Computed values

Crystal  Symmetry  Case  Theory  Remark  Net moment [μB/atom]
Re2Ta2S3Te5  P3m1  -  r2SCAN+rVV10  doubtful  0.19
PdCo4Pt  P3m1  on the lattice of FeCo4Pd  r2SCAN  -  1.32
V2KBr6  P-31m  spins alternating (11-20) planes  PBEsol  -  0.00
NiPdPtFe5  Amm2  +1% biaxial strain in the (001) plane, other dimensions held  r2SCAN  -  2.01
Ta2VSnSe8  P3m1  -2% uniaxial strain along [11-20]  optB88-vdW  -  0.09
Co7Ir  I4/mmm  -  r2SCAN  -  1.76
NpSi3  P4/mmm  +2.4% biaxial strain in the (001) plane, other dimensions held  PBEsol  -  0.00
TaFePb2O6  Pmm2  +2% uniaxial strain along [001], other dimensions held  HSE12s  not the ground state  0.50
CrNb3C2N2  P3m1  spins alternating (0001) planes  r2SCAN  -  0.00
AlCu2Eu  R-3m  -  HSE12s  -  1.85
Pd5Co  Cmmm  at 2.5 GPa  BLYP  -  0.60
La2ZnIrO6  P21/c  -  optB88-vdW  -  0.09
VSeS  R-3m  on the lattice of TaSeS  r2SCAN+D3(BJ)  -  0.35
V2Ca2S3O3  Fmm2  -  r2SCAN  not the ground state; doubtful: it relaxed to a cell whose proportions differ from the given one's by over 8%  0.20
AgRuF6  R-3  -  PBEsol+SOC  -  0.37
Pt6CrV  P4/mmm  -0.75% biaxial strain in the (001) plane  PBEsol  -  0.49